{"compound": "D022 TaAl3", "space_group": "I4/mmm", "system": "-1% uniaxial strain along [001]", "method": "DFT-PBE", "DOS within ~0.2 eV of EF [states/eV per atom]": 0.163, "avg. Fermi velocity vF [10⁵ m/s]": 3.422, "strain energy per atom [meV per atom]": 1.308, "axial stress under uniaxial loading (tensile positive) [GPa]": -2.593}
{"compound": "Ruddlesden–Popper Sr₃V₂O₇", "experimental value": "a = 3.839, c = 20.25 Å (tetragonal, polycrystal, powder X-ray diffraction)", "method": "PBE+U", "lattice parameter a [Å]": 3.973, "unit-cell edge length c [Å]": 19.94}
{"compound": "HfZr₃O₈", "space_group": "No. 25", "system": "-1% biaxial strain in the (001) plane", "method": "MACE-MPA-0+D3(BJ) (machine-learned potential)", "strain energy per atom [meV per atom]": 3.904, "half-trace of the in-plane stress tensor (compression negative) [GPa]": -5.549}
{"compound": "GeF2", "space_group": "P212121", "method": "DFT-PBEsol", "remark": "doubtful", "harmonic mean of the directional hole effective masses [m0]": 1.676}
{"compound": "TiTaCo₂", "space_group": "No. 123", "method": "PET-OMat-S (machine-learned potential)", "V/N [A^3/atom]": 13.5}
{"compound": "Ru3Ir", "space_group": "Imm2", "system": "+1.6% biaxial strain in the (100) plane", "method": "DFT-PBEsol", "calculated electronic band gap [eV]": 0.00}
{"compound": "CsSbP₂O₈", "space_group": "No. 147", "system": "+1.6% uniaxial strain along [0001]", "method": "GW (G0W0 from PBE)", "calculated min. direct gap [eV]": 6.146}
{"compound": "cubic SnTiO₃", "space_group": "No. 221", "method": "MACE-MPA-0 (machine-learned potential)", "isotropic shear modulus μ (Hill approximation) [GPa]": 78.69, "aggregate Young's modulus Y (VRH) [GPa]": 207.0, "C11 [GPa]": 298.9, "C12 [GPa]": 130.3, "C44 [GPa]": 75.17}